Calculated properties

| Compound | Symmetry | Theory | Colour CIELAB (L*) | Colour CIELAB (a*) | Colour CIELAB (b*) | Colour CIELAB (C*) |
|---|---|---|---|---|---|---|
| NiMgLa2 | P4/mmm | r2SCAN meta-GGA | 81 | -2 | 6 | 7 |
| Cu3Au-type Au3Pd | - | r2SCAN meta-GGA | 77 | 7 | -1 | 7 |
| Pd5HfMg4 | P4/mmm | r2SCAN meta-GGA | 82 | 1 | 11 | 11 |
| Zr2SnSiTe2 | P-4m2 | r2SCAN meta-GGA | 75 | -2 | 1 | 2 |
| Cu6Pt2Pd | R-3m | r2SCAN meta-GGA | 82 | 1 | -2 | 2 |
| Au2CaSb | Pmmm | r2SCAN meta-GGA | 74 | -3 | 0.00 | 3 |
| GaZnCo2 | P4/mmm | r2SCAN meta-GGA | 78 | 0.00 | 4 | 4 |
| Ga3Pd4 | R-3 | r2SCAN meta-GGA | 79 | 3 | 6 | 7 |
| InNi9Ge2 | P4/mmm | r2SCAN meta-GGA | 86 | -2 | 8 | 9 |
| Ni9Ta2Mg | P4/mmm | r2SCAN meta-GGA | 83 | 1 | 0.00 | 1 |
| Pt8SrP2 | C2/m | r2SCAN meta-GGA | 79 | 1 | 3 | 4 |
| BaIrAl2 | R-3m | r2SCAN meta-GGA | 75 | 5 | 7 | 9 |
| AlCr2V2 | R-3m | r2SCAN meta-GGA | 80 | -2 | 1 | 2 |
| Sc6SiS4 | Cmcm | r2SCAN meta-GGA | 70 | 9 | 4 | 10 |
| PtFeO4 | Cmmm | r2SCAN+U | 55 | 1 | -8 | 8 |
| Sc2La2Ge2H | I4/mmm | r2SCAN meta-GGA | 73 | 1 | 4 | 4 |